Calculated properties

cubic Y2O3 (Ia-3), Si-vacancy pair (Si_Y–V_O), charge -1, on the Y site with 6 O at 2.25 to 2.33 Å, atom: O with 1 Si at 1.73 Å and 3 Y at 2.38 to 2.42 Å, 1.7 Å from the defect; r2SCAN ΔSCF (remark: such values missed their lab check); ΔEB(O 1s) relative to the perfect crystal: 0.59 eV; initial-state component of the oxygen 1s XPS chemical shift, referenced to the defect-free host: 0.62 eV; final-state contribution to the O 1s core-level shift relative to the perfect crystal: -0.03 eV
the reaction AlH(CH3)2F* + RuF4* → Ru(CH3)F4* + AlH(CH3)F* on Al/Ru-terminated RuAl(110); harmonic transition-state theory on r2SCAN+rVV10//rev-vdW-DF2 (remark: the same calculation in rev-vdW-DF2 missed its lab check on barriers; only an estimate, as no saddle converged; the slab's lower magnetic state isn't used); log10 of the reverse reaction rate per site in s⁻¹ at unit coverages and 300 °C: -1.4
CH3CH2I adsorbed on Ru(0001) precovered with 1.3 dmpd per nm², 1.59 nm² cell, dmpd: 2,4-dimethylpentadienyl; RPBE//rev-vdW-DF2 (remark: the same calculation in rev-vdW-DF2 missed its lab check on clean surfaces; the clean surface's cell may differ in width); ΔΔE_ads vs. clean surface (positive = weaker binding): 0.20 eV
a-InZnO (In:Zn = 1:2), Zn atom (neighbours O at 1.92, 1.94, 1.98 and 2.05 Å; nearest metal Zn at 2.96 Å; 3.49 Å from the defect) at interstitial H (charge +1; as a hydroxyl; nearest metals Zn at 2.5 Å, In at 2.6 Å, Zn at 2.6 Å, Zn at 2.6 Å and In at 3.0 Å); HSE06 on r2SCAN geometries (remark: such values missed their lab check; a learned potential made the glass; includes a lasting rearrangement of the glass); nuclear quadrupole coupling constant C_Q of ⁶⁷Zn: 23.6 MHz; quadrupolar asymmetry parameter ηQ: 0.43
gaseous FeI(CO)3, name: tricarbonyliodoiron; G0W0@ωB97X-D3(BJ)//ωB97X-D3(BJ) (remark: not checked against measurements; a ground state's spin is unsure); binding energy of occupied level 13 counted down from the HOMO, degenerate levels counted once: 10.4 eV; binding energy of occupied level 14 counted down from the HOMO, degenerate levels counted once: 15.3 eV; binding energy of occupied level 15 counted down from the HOMO, degenerate levels counted once: 15.5 eV; binding energy of occupied level 16 counted down from the HOMO, degenerate levels counted once: 16.6 eV; binding energy of occupied level 17 counted down from the HOMO, degenerate levels counted once: 16.9 eV; binding energy of occupied level 18 counted down from the HOMO, degenerate levels counted once: 17.2 eV
amorphous indium gallium zinc oxide with an atomic ratio of In:Ga:Zn = 1:1:2, O atom (of a hydroxyl; neighbours Ga at 1.87 Å (which has 4 O), Zn at 1.94 Å (4 O); H at 1.002 Å; 1.0 Å from the defect) at interstitial H (charge -1; as a hydroxyl; nearest metals Ga at 2.3 Å, Zn at 2.4 Å, In at 3.0 Å, Ga at 3.1 Å and In at 3.1 Å); HSE06 on r2SCAN geometries (remark: such values missed their lab check; a learned potential made the glass; it may ionize in a larger cell; metals trap two of the electrons, and in HSE06 such forms are almost never as stable as charge +1); ¹⁷O quadrupole coupling constant (C_Q): 7.30 MHz; quadrupolar asymmetry parameter ηQ: 0.32
transition state of the gas-phase ligand exchange MoF5 + Al(N(CH3)2)3 → Mo(N(CH3)2)F4 + Al(N(CH3)2)2F, doublet PES, step 2 of 2; ωB97X-D3(BJ); Al-F bond distance (bond that forms during the reaction): 1.75 Å; bond order (Mayer) of the Al–F bond formed on going from reactants to products: 0.71
rutile GeO2 (P42/mnm), N-N pair (N_O–N_O), charge 0, spin 1, about C2h symmetry, nucleus: O with 3 Ge at 1.86 to 1.91 Å, 2.89 Å from the atom with the most spin, mean of 4 alike; DD-PBE0 on HSE06 geometries; ¹⁷O A_iso: 1.38 MHz; axial component of the ¹⁷O hyperfine tensor, (A∥ − A_iso)/2: 0.15 MHz; electric quadrupole interaction constant eQV_zz/h of O-17: 7.83 MHz; site spin magnetisation (Voronoi-cell integration): -0.004 electrons
HfZrO4 (Pc), Si-Ta pair (Si_Hf–Ta_Hf), polar orthorhombic phase, Hf and Zr in alternate (001) planes, charge 0, spin 1/2, about C1 symmetry, nucleus: Ta with 7 O at 1.95 to 2.39 Å, part of the defect and with the most spin; PBEsol on HSE06 geometries (remark: transition-metal guests' couplings missed their lab check; this charge is never the stable one; the orbital term is left out, and may be large; the isotropic part lacks core polarization); tantalum-181 axial hyperfine constant (A∥ − a)/2: -59.0 MHz
(101) surface of α-cristobalite SiO2 with a single-silanol density of 4.9 nm⁻², C atom (in C6H13O3V; bonded to H, O and 2 C) of the adsorbed product of the step O-VO(OiPr)2* + H → O-VO(OiPr)(OCMe2)* + H2 (earlier: VO(OiPr)3 binds at O-H and loses OiPr as iPrOH), θ = 0.61 nm⁻²; HSE06 ΔSCF on r2SCAN+rVV10 geometries (remark: not checked against measurements; the product may have lower forms); core-level C 1s binding-energy shift (relative to C bonded to H, O and 2 C in gaseous VO(OiPr)3): -0.48 eV
bare, unpassivated (-111) surface of the monoclinic polymorph of ZrO2, C atom (bonded to 3 H and O) of intact adsorbed SiMe3(OMe), θ = 0.75 nm⁻²; r2SCAN on r2SCAN+rVV10 geometries (remark: at best metastable, as a reacted form is lower); ground-state QTAIM charge of C: 0.42 e; Bader charge of C with the core hole (hole charge included): -0.61 e; ΔN_Bader of the adsorbate (core-hole state minus ground state, overestimates charge transfer): 0.10
amorphous HfF4, reaction Hf(Me2amd)3* + F* → Hf vacancy + HfF(Me2amd)3(g) (Me2amd = N,N'-dimethylacetamidinate) at a top Hf atom (originally bonded to 6 F), 1.39 nm² cell; HSE06-D3(BJ)//r2SCAN+rVV10 (remark: not checked against measurements; a state may be metastable; one site of one small amorphous model); E_des of the etch product: 2.90 eV
gaseous BH(NH2), name: amidohydridoboron; binary-encounter-Bethe (BEB) theory on G0W0 levels//ωB97X-D3(BJ) (remark: not checked against measurements); electron-impact total ionization cross section (TICS) at 10 eV: 0.237 Å²; electron-impact total ionization cross section (TICS) at 12 eV: 0.504 Å²; electron-impact total ionization cross section (TICS) at 15 eV: 1.10 Å²; electron-impact total ionization cross section (TICS) at 20 eV: 2.19 Å²; electron-impact total ionization cross section (TICS) at 30 eV: 3.80 Å²; electron-impact total ionization cross section (TICS) at 50 eV: 5.05 Å²
amorphous Hf0.5Zr0.5O2 on amorphous SiO2, O atom (bonded to 3 Zr at 2.06 to 2.16 Å; 2.2 Å from the defect's centre; 5.6 Å into the amorphous Hf0.5Zr0.5O2 from the interface) at interstitial H (charge +1; 4.6 Å into the amorphous Hf0.5Zr0.5O2 from the interface) in a stack; HSE06 ΔSCF (remark: atoms' shifts narrowly missed their lab check; one small model of the interface); O 1s XPS peak shift toward higher binding energy from the average position inside the amorphous Hf0.5Zr0.5O2 before the defect is introduced: -0.19 eV
gaseous MoCp2Me, name: bis(cyclopentadienyl)(methyl)molybdenum; G0W0@ωB97X-D3(BJ)//ωB97X-D3(BJ) (remark: not checked against measurements); binding energy of occupied level 19 counted down from the HOMO, degenerate levels counted once: 20.5 eV; binding energy of occupied level 20 counted down from the HOMO, degenerate levels counted once: 22.5 eV; binding energy of occupied level 21 counted down from the HOMO, degenerate levels counted once: 26.9 eV
in-plane Al diffusion at the Ir(111)/TiN(111) coincidence interface (Ti-terminated TiN), coincidence-site match of 16:13 surface cells, θ = 13.9°, TiN strain 0.8%, 0.8%; DFT-PBEsol (remark: the same calculation in r2SCAN missed its lab check; an idealized interface; metastable, as the host can rebuild around the defect); substitutional aluminum–iridium vacancy pair energy relative to the most stable aluminum state there: 1.45 eV